First-principles data

Task: estimate the HSE06 at r²SCAN's lattice result for interstitial oxygen adjacent to hydrogen at an interstitial site in monoclinic zirconium dioxide (C1-symmetric defect with net charge -1).
Answer: H···O distance from the defect H atom to the nearest acceptor it points toward 1.956 Å and d(O–H) at the defect 0.961 Å

Task: estimate the RPBE at r²SCAN's lattice result for interstitial oxygen adjacent to hydrogen at an interstitial site in IGZO (InGaZnO$_{4}$) (P2/m) (row-ordered Ga/Zn, charge state -1, C1 symmetry (close to Cs)) (remark: the defect has a further local mode, which wasn't calculated).
Answer: H···O distance from the defect H atom to the nearest acceptor it points toward 1.979 Å and d(O–H) at the defect 0.965 Å